HSE06 hybrid DFT gives Mn on Ga's site next to O on N's site in wurtzite GaN (space group P63mc) (charge +1, spin 2, about Cs symmetry, nucleus: Ga with 4 N at 1.94 to 1.98 Å, 3.13 Å from the atom with the most spin, mean of 2 alike) (remark: the isotropic part lacks core polarization) an isotropic hf interaction constant a of ⁶⁹Ga of 8.95 MHz and a ⁶⁹Ga anisotropic hyperfine parameter b (A∥ = a + 2b) of 0.64 MHz.